N$_2$H$_4$* → 2 NH$_2$* on N(CH$_3$)$_2$-precovered Mo(110) (2.7 N(CH$_3$)$_2$/nm²), supercell area of 1.12 nm² by RPBE//rev-vdW-DF2 (remark: any barrier to entering the layer is left out) => transition-state energy relative to the gas-phase reactant -0.28 eV
the reaction TiCpCl3* → Ti(cyclo[CCHCHCHCH])Cl3* + H* on Al-terminated γ-TiAl(110) precovered with 6.6 H per nm², 1.37 nm² cell by optB88-vdW//rev-vdW-DF2 (remark: the same calculation in rev-vdW-DF2 missed its lab check on clean surfaces' barriers; the layer has a lower arrangement that the search missed; counts from the reactant's rearranged layer; the top may be too high, as its layer is in a higher form than the reactant's) => transition-state energy relative to the gas-phase reactant -0.60 eV
reaction Ir(cod)(Cp)* → Ir(cod)* + (Cp)* on Ir(211) precovered with 7.7 NH per nm², 1.82 nm² cell, cod: 1,5-cyclooctadiene by optB88-vdW//rev-vdW-DF2 (remark: the same calculation in rev-vdW-DF2 missed its lab check on clean surfaces' barriers; a lower path may have been missed; DFT didn't follow the whole path) => transition-state energy relative to the gas-phase reactant 0.67 eV
*Rh(CH$_2$CHCH$_2$)$_3$ → *Rh(CH$_2$CHCH$_2$)$_2$(CH$_2$CHCH) + *H on NH*-precovered Rh(211), 7.9 NH* nm⁻², supercell area of 1.78 nm² by RPBE//rev-vdW-DF2 (remark: the layer rearranges into a higher form than its reference, and a lower one may exist; the barrier may be too low, as DFT didn't follow the whole path) => transition-state energy relative to the gas-phase reactant 2.41 eV
the reaction SiH3Cl* → SiH3* + Cl* on Si-terminated PtSi(011) (axes b < a < c) precovered with 5.1 F per nm², 1.58 nm² cell by RPBE//rev-vdW-DF2 => transition-state energy relative to the gas-phase reactant 2.18 eV, ΔE$_a$,app (covered − clean), with gas-phase reference states 1.30 eV
the reaction Ni(dmap)2* → Ni(dmap)* + dmap* on Ni/Si-terminated NiSi(111) precovered with 10.4 O per nm², 1.54 nm² cell, dmap: 1-dimethylamino-2-propoxide by optB88-vdW//rev-vdW-DF2 (remark: the same calculation in rev-vdW-DF2 missed its lab check on clean surfaces' barriers; the layer has a lower arrangement that the search missed; the barrier may be far too high, as the path may not begin at the reactant's lowest pose; the surface itself rearranges; counts from the reactant's rearranged layer; the top may be too high, as its layer is in a higher form than the reactant's; may include a further rebuilding of the surface; a lower path may have been missed; any barrier to entering the layer is left out) => transition-state energy relative to the gas-phase reactant -2.10 eV
splitting of Al(CH$_3$)$_3$* into Al(CH$_3$)$_2$* and CH$_3$* on the aluminum-terminated (110) face of Al$_3$Ta already carrying 15.1 adsorbed fluorine atoms per square nanometer, supercell area of 1.4 nm² by rev-vdW-DF2 (remark: this method missed its lab check on clean surfaces' barriers; the layer has a lower arrangement that the search missed; the surface itself rearranges; counts from the reactant's rearranged layer; the top may be too high, as its layer is in a higher form than the reactant's; the search may have missed a lower arrangement of the layer; may include a further rebuilding of the surface; the path may rise further; any barrier to entering the layer is left out; only an estimate, as no saddle converged) => transition-state energy relative to the gas-phase reactant -0.59 eV
the reaction Al(CH3CH(CH2)CH3)3* → Al(CH3CH(CH2)CH3)2* + CH3CH(CH2)CH3* on Al/Cu-terminated η2-CuAl(001) (axes b < c < a) by rev-vdW-DF2 (remark: this method missed its lab check) => transition-state energy relative to the gas-phase reactant -1.36 eV
reaction Ru(CH2CHCHCH2)(PhEt)* → Ru(CH2CHCHCH2)* + PhEt* on Ru(10-15) precovered with 5.9 CO per nm², 1.69 nm² cell, PhEt: ethylbenzene by optB88-vdW//rev-vdW-DF2 (remark: the same calculation in rev-vdW-DF2 missed its lab check on clean surfaces' barriers; any barrier to entering the layer is left out; the saddle is mainly another motion than the bond's breaking; the top lies below the separated reactants or products) => transition-state energy relative to the gas-phase reactant -4.10 eV
reaction Si3H8* → SiH3SiH2* + SiH3* on Si-terminated MnP-type RhSi(011) (axes b < a < c) precovered with 4.4 PF3 per nm², supercell area of 1.58 nm² by rev-vdW-DF2 (remark: this method missed its lab check on clean surfaces' barriers; only an estimate, as no saddle converged) => transition-state energy relative to the gas-phase reactant 0.26 eV
H transfer to the surface (SiH$_2$I$_2$* → SiHI$_2$* + H*) on the Si-terminated (112) slab of tetragonal WSi$_2$ with a preadsorbed I layer of 5.6 atoms nm⁻², supercell area of 1.24 nm² by RPBE//rev-vdW-DF2 (remark: the layer has a lower arrangement that the search missed; the barrier may be too high, as the path starts above the reactants' lowest state; the surface itself rearranges; the layer rearranges into a higher form than its reference, and a lower one may exist; may include a further rebuilding of the surface; a lower path, on which other bonds change too, may exist) => transition-state energy relative to the gas-phase reactant 3.78 eV
AlH(CH$_3$)$_2$* → Al(CH$_3$)$_2$* + H* on Br-precovered, Al-terminated Al$_3$Ti(110) (8.6 Br/nm²), supercell area of 1.4 nm² by optB88-vdW//rev-vdW-DF2 (remark: the same calculation in rev-vdW-DF2 missed its lab check on clean surfaces' barriers; the layer has a lower arrangement that the search missed; the surface itself rearranges; counts from the reactant's rearranged layer; may include a further rebuilding of the surface; a lower path, on which other bonds change too, may exist; any barrier to entering the layer is left out) => transition-state energy relative to the gas-phase reactant -0.61 eV
the reaction SiH3N(CH3)2* → SiH2N(CH3)2* + H* on Si-terminated IrSi(011) (axes b < a < c) precovered with 2.5 CH2CHCH2 per nm², 1.57 nm² cell by rev-vdW-DF2 (remark: this method missed its lab check on clean surfaces' barriers; the layer rearranges into a higher form than its reference, and a lower one may exist; any barrier to entering the layer is left out) => transition-state energy relative to the gas-phase reactant -0.29 eV
the reaction Ti(CH3CH(CH3)O)4* → Ti(CH3CH(CH3)O)3* + CH3CH(CH3)O* on Si-terminated C54-TiSi2(111) precovered with 13.2 H per nm², 1.82 nm² cell by rev-vdW-DF2 (remark: this method missed its lab check on clean surfaces' barriers; the layer has a lower arrangement that the search missed; the saddle has no imaginary mode on a rigid slab; the surface itself rearranges; the search may have missed a lower arrangement of the layer; may include a further rebuilding of the surface; any barrier to entering the layer is left out) => transition-state energy relative to the gas-phase reactant -0.50 eV
the reaction RuF5* → RuF4* + F* on Al-terminated RuAl(100) precovered with 14.9 Al per nm², 1.07 nm² cell by rev-vdW-DF2 (remark: this method missed its lab check on clean surfaces' barriers; the surface itself rearranges; the layer is metastable; further bonds break past the saddle) => transition-state energy relative to the gas-phase reactant -7.38 eV, ΔE$_a$,app (covered − clean), with gas-phase reference states 0.89 eV
dissociation of adsorbed SiH$_3$Cl into SiH$_2$Cl* and H* on Si-terminated TaSi$_2$(10-12) bearing 3.9 N(CH$_3$)$_2$ per nm², supercell area of 1.53 nm² by optB88-vdW//rev-vdW-DF2 (remark: the same calculation in rev-vdW-DF2 missed its lab check on clean surfaces' barriers; the saddle has no imaginary mode on a rigid slab; the layer rearranges into a higher form than its reference, and a lower one may exist; any barrier to entering the layer is left out) => transition-state energy relative to the gas-phase reactant -0.10 eV
SiH$_3$N(CH$_3$)$_2$* → SiH$_2$N(CH$_3$)$_2$* + H* on Co/Si-terminated CoSi(100) with 3.4 preadsorbed N(CH$_3$)$_2$ per nm², supercell area of 1.17 nm² by RPBE//rev-vdW-DF2 (remark: the layer rearranges into a higher form than its reference, and a lower one may exist) => transition-state energy relative to the gas-phase reactant 0.84 eV, ΔE$_a$,app (covered − clean), with gas-phase reference states 1.57 eV
formation of Al(CH$_3$)$_2$* and Cl* from Al(CH$_3$)$_2$Cl* on the Al/Ni-terminated NiAl(110) slab at an initial coverage of 22.4 Ni* per nm², supercell area of 0.94 nm² by rev-vdW-DF2 (remark: this method missed its lab check on clean surfaces' barriers; the surface itself rearranges; the layer rearranges into a higher form than its reference, and a lower one may exist) => transition-state energy relative to the gas-phase reactant -1.95 eV, ΔE$_a$,app (covered − clean), with gas-phase reference states -0.99 eV
reaction ScCp3* → Sc(cyclo[CCHCHCHCH])Cp2* + H* on Al/Sc-terminated Al3Sc(111) precovered with 6.9 H per nm², supercell area of 2.03 nm² by rev-vdW-DF2 (remark: this method missed its lab check on clean surfaces' barriers; the surface itself rearranges; the search may have missed a lower arrangement of the layer; any barrier to entering the layer is left out; only an estimate, as no saddle converged) => transition-state energy relative to the gas-phase reactant -0.37 eV
reaction CoCp(CO)2* → CoCp(CO)* + CO* on Si-terminated CoSi2(111) precovered with 2.0 (Cp) per nm², supercell area of 1.49 nm² by RPBE//rev-vdW-DF2 (remark: the layer rearranges into a higher form than its reference, and a lower one may exist; the search may have missed a lower arrangement of the layer) => transition-state energy relative to the gas-phase reactant 1.01 eV, ΔE$_a$,app (covered − clean), with gas-phase reference states -0.08 eV
SiH$_2$I$_2$* → SiH$_2$I* + I* on Cl-precovered, Si-terminated NiSi$_2$(111) (7.8 Cl/nm²), supercell area of 1.15 nm² by RPBE//rev-vdW-DF2 (remark: the barrier may be too high, as the path starts above the reactants' lowest state; the surface itself rearranges; the layer rearranges into a higher form than its reference, and a lower one may exist) => transition-state energy relative to the gas-phase reactant 4.37 eV, ΔE$_a$,app (covered − clean), with gas-phase reference states 3.71 eV
SiCl$_3$OCH$_3$* scission to SiCl$_2$OCH$_3$* + Cl* on Si-terminated ZrSi$_2$ (021) (axis convention c < a < b) by RPBE//rev-vdW-DF2 (remark: the saddle is mainly another motion than the bond's breaking) => transition-state energy relative to the gas-phase reactant 0.96 eV
surface step Si$_3$H$_8$* → SiH$_3$SiHSiH$_3$* + H* on the Ni termination of δ-Ni$_2$Si(100) (cell axes b < a < c) covered beforehand with 5.7 CO per nm², supercell area of 1.05 nm² by rev-vdW-DF2 (remark: this method missed its lab check on clean surfaces' barriers) => transition-state energy relative to the gas-phase reactant -1.05 eV, ΔE$_a$,app (covered − clean), with gas-phase reference states 1.96 eV